DFT results

Calculations on HfCl$_4$ on α-cristobalite SiO$_2$ (101) with 4.9 OCH$_3$ per square nanometre (intact molecule, surface coverage 0.61 nm^-2) with r²SCAN+rVV10 (remark: not checked against measurements; distant slab atoms move, so it may depend on the cell's size) yield an energy of adsorption, negative when adsorption is favorable of -1.07 eV.
With LAK on r²SCAN geometries, we obtain for H-doped ZnO (P63mc, 6.25% of O sites substituted, 2.6×10²¹ cm⁻³) (periodic impurity array (q = 0), undoped r2SCAN latt. params., site sym. 3m, w/o SOC) (remark: not checked against measurements; another form is close in energy, and other methods may prefer it) a dopant scattering strength for electrons 1.05 eV from the band edge at scattering vector 0.60 Å⁻¹, as rms matrix element times cell volume of 160 eV Å³.
Calculations on an isolated slab with 2 metal-atom layers built from bulk non-polar Pbcn Hf$_{0.5}$Zr$_{0.5}$O$_2$ in the (111) orientation (clean slab, Hf and Zr on alternating planes, indexed to a 4.9 × 5.7 × 5.2 Å bulk cell) with r²SCAN+rVV10 (remark: not checked against measurements; the film left that phase as it relaxed, and what it became depends on the search) yield an excess stress per surface in the direction of the 7.18 Å cell edge (positive values tensile) of 3.74 N/m, an excess stress per surface transverse to the 7.18 Å cell edge (positive values tensile) of 2.82 N/m and an absolute excess shear stress per surface along the 7.18 Å lattice vector of 2.22 N/m.
With PW6B95-D3(BJ)//ωB97X-D3(BJ), we obtain for the gas-phase oxidative addition RhCl(CO) + CH4 → RhH(CH3)Cl(CO) (remark: the same calculation in ωB97M-V missed its lab check on activation energies) a 298 K activation enthalpy for the triplet channel measured from the separated-reactant asymptote of 122.3 kJ/mol.
With DFT-r2SCAN, we obtain for Ru substituting for Al at the Σ5 (310)[001] symmetric tilt grain boundary in CsCl-type NiAl (1.29 solute atoms per nm²) a minimum Ru–Al separation of 2.37 angstrom, a minimum Ru–Ni separation of 2.58 angstrom and an increase in normal expansion over the pure, solute-free grain boundary of 0.00 angstrom.
With ωB97X-D3(BJ), we obtain for gaseous As(vinyl)⁻ (doublet, anion of: vinylarsenic) a Hirshfeld charge of the arsenic atom of -0.56 e, a Hirshfeld partial charge on the CH=CH2 group of -0.44 e, an integrated spin density on the As atom (Hirshfeld partitioning) of 0.92 and a spin population on the CH=CH2 group (Hirshfeld) of 0.09.
Calculations on the reaction H2* → 2 H* on Mo(110) precovered with 2.3 PhEt per nm² (1.75 nm² cell, PhEt: ethylbenzene) with rev-vdW-DF2 (remark: this method missed its lab check on clean surfaces' barriers) yield a reverse reaction barrier with respect to separately adsorbed products of 1.03 eV and a transition-state energy relative to the gas-phase reactant of -0.33 eV.
Calculations on a Ga atom (neighbours O at 1.82, 1.82, 1.85 and 1.91 Å; nearest metal In at 2.99 Å; 2.52 Å from the defect) at interstitial H (charge +1; as a hydroxyl; nearest metals Zn at 2.4 Å, Ga at 2.5 Å, Ga at 2.5 Å, In at 2.6 Å and In at 3.0 Å) in a-InGaZnO$_4$ at a low density of 5.53 g/cm³ with DFT-r2SCAN (remark: such values missed their lab check; a learned potential made the glass; the sign means little, as η is near 1) yield a ⁷¹Ga QCC (C_Q) of 19.3 MHz and an electric field gradient asymmetry parameter of 0.90.